{"compound": "amorphous SiO2 with 4.1 OH per nm²", "system": "band of the Hf-N stretch of N bonded to two C and Hf (mixed with the N-C stretch of CH3 bonded to N; the lower in wavenumber of 2 such; one mode per cell) at the reacting site before the step O-H* + (O)2Hf(NEtMe)2* → (O)3Hf(NEtMe)* + HNEtMe (earlier: Hf(NEtMe)4 binds at O-H and loses NEtMe as HNEtMe, then the grafted group loses NEtMe as HNEtMe to another O-H), 1.5 nm² cell", "method": "rev-vdW-DF2", "remark": "such values missed their lab check in r2SCAN+rVV10; one small patch, and a learned potential made the glass", "harmonic wavenumber [cm-1]": 525}